DFT results

With MACE-MPA-0 (machine-learned potential), we obtain for spinel Mg2VO4 an atomic volume of 10.8 Å^3/atom.